First-principles data

PW91 gives a zinc dopant on a gallium site in trigonal copper gallium diselenide in P3m1, No. 156 (1 in 9) (remark: doubtful: it includes the strain energy of another functional's geometry) a substitution energy of -0.43 eV.

optB88-vdW gives a lead dopant on a titanium site in rhombohedral TiAlO3 in R-3, No. 148 (1 in 8) (remark: doubtful: it includes the strain energy of another functional's geometry) a substitution energy of 5.73 eV.

vdW-DF-cx gives an aluminum dopant on a gallium site in hexagonal YGa2 in P6/mmm, No. 191 (1 in 16) (remark: doubtful: it includes the strain energy of another functional's geometry) a substitution energy of 0.32 eV.

DFT-PBE gives a silicon dopant on a carbon site in trigonal Y2CH2 in P-3m1, No. 164 (1 in 6) (remark: doubtful: it includes the strain energy of another functional's geometry) a substitution energy of 0.77 eV.

PET-OMat-S (machine-learned potential) gives Cu substituting for Cd (site 4 of 5) in MgCd5Te6 in P3m1 (1 in 15) a substitution energy of 1.00 eV.

DFT-PBE predicts that a zinc dopant on a gallium site in cubic Al3GaN4 in Pm-3m, No. 221 (1 in 4) (remark: doubtful: it includes the strain energy of another functional's geometry) has a substitution energy of 1.64 eV.

DFT-r2SCAN predicts that an aluminum dopant on a silicon site (site 1 of 2) in monoclinic Si3GeO8 in C2, No. 5 (1 in 12) has a substitution energy of 2.83 eV.

DFT-PBEsol predicts that a tungsten dopant on a niobium site (site 4 of 4) in monoclinic Nb6AsP5 in C2, No. 5 (1 in 30) (remark: doubtful: it includes the strain energy of another functional's geometry) has a substitution energy of 1.03 eV.

DFT-PBE predicts that a zirconium dopant on a scandium site (site 1 of 2) in rhombohedral GaSc3O6 in R-3, No. 148 (1 in 12) has a substitution energy of 1.88 eV.

DFT (LDA) gives a selenium dopant on an arsenic site in rhombohedral CdGePAs in R3m, No. 160 (1 in 7) (remark: doubtful: it includes the strain energy of another functional's geometry) a substitution energy of -0.91 eV.

DFT-r2SCAN predicts that a carbon dopant on a phosphorus site (site 2 of 5) in monoclinic Ga4Al4P5As3 in Cm, No. 8 (1 in 10) has a substitution energy of 2.79 eV.

DFT-PBE predicts that a gold dopant on a cobalt site (next to 2 Co, 2 Pt and 6 Si) in monoclinic Co2PtPdSi4 in Pm, No. 6 (1 in 8) (remark: doubtful: it includes the strain energy of another functional's geometry) has a substitution energy of 1.73 eV.

DFT-PBE predicts that Ga substituting for Al in Al2AsP in P-4m2 (1 in 16) has a substitution energy of 0.37 eV.

DFT-PBEsol gives a tin dopant on an indium site (site 3 of 3) in rhombohedral In3GaO6 in R3, No. 146 (1 in 12) a substitution energy of 0.40 eV.

DFT-r2SCAN gives a copper dopant on a silver site in tetragonal Ta2AgAl5 in P4/mmm, No. 123 (1 in 4) a substitution energy of -0.96 eV.

DFT-PBE gives a vanadium dopant on a niobium site in orthorhombic Ta2NbSi6 in C222, No. 21 (1 in 4) a substitution energy of 0.44 eV.

AM05 gives a ruthenium dopant on a molybdenum site in a sheet of WMoO4 (1 in 6) a substitution energy of 4.84 eV.

optB88-vdW predicts that a scandium dopant on a tungsten site in trigonal WMoS2Te2 in P3m1, No. 156 (1 in 4) (remark: doubtful: it includes the strain energy of another functional's geometry) has a substitution energy of -1.52 eV.

DFT (LDA) predicts that As substituting for S (site 2 of 4) in InGa3S4 in P3m1 (1 in 16) (remark: doubtful: it includes the strain energy of another functional's geometry) has a substitution energy of 1.89 eV.

MACE-MPA-0 (machine-learned potential) predicts that a scandium dopant on an aluminum site in delafossite silver aluminate in R-3m, No. 166 (1 in 7) has a substitution energy of -0.79 eV.

DFT-PBE predicts that a tin dopant on a germanium site (6-fold site) in orthorhombic ZrGe3Si2N8 in Imm2, No. 44 (1 in 6) has a substitution energy of 0.98 eV.

DFT (LDA) predicts that Sn substituting for Sb in K5CuSb2 in R-3m (under +1.2% of biaxial strain in the (0001) plane (on the ordered crystal's own axes), 1 in 8) (remark: doubtful: it includes the strain energy of another functional's geometry) has a substitution energy of 1.50 eV.

PW91 predicts that a boron dopant on a carbon site in minrecordite CaZnC2O6 (1 in 8) (remark: doubtful: it includes the strain energy of another functional's geometry) has a substitution energy of -0.80 eV.

vdW-DF-C09 predicts that a tin dopant on a gallium site (14-fold site) in rhombohedral Li2RhPtGa4 in R-3m, No. 166 (under +2% of biaxial strain in the (0001) plane ({111} on the underlying cubic axes), 1 in 16) (remark: doubtful: it includes the strain energy of another functional's geometry) has a substitution energy of 0.25 eV.